* B2 Mn2 Y1 (I4/mmm, No. 139), (100) slab, 3.4 Å thick layer: DFT-HSE06 total magnetic moment per atom 1.63 μB/atom